Simulation summary

Crystal; Symmetry; Case; Functional; Remark; WF [eV]; experiment
monoclinic cobalt diantimonide; -; (001)-oriented surface, 11.5 Å film; DFT-PBEsol; -; 4.50; -
NiPdMn₂; No. 123; (110)-oriented surface, 4.1 Å film; vdW-DF-C09; -; 4.35; -
FeSn2; I4/mcm; (101) surface, 4.1 Å film; DFT-PBEsol; not the ground state; 4.29; -
tungsten carbide; No. 194; (10-10)-oriented surface, 10.1 Å film; DFT-PBE; -; 4.63; WC (P-6m2): work function = 3.6 eV (Richardson value, A = 2.7 A/cm2K2, thermionic emission)
theta-CuAl₂; -; (100)-oriented surface, 9.0 Å film; DFT-PBEsol; -; 4.18; -
Mo₂Nb; -; (10-10) slab, about 12 Å thick ({211} on the underlying cubic axes), with W for the outermost Mo; DFT (LDA); -; 3.95; -
SnAl₃; No. 139; (100)-oriented surface, 4.3 Å film; DFT-PBE; -; 4.13; -
Ga₄Na; -; (100) slab, about 8 Å thick, with Si for the outermost Ga; optB88-vdW; -; 3.61; -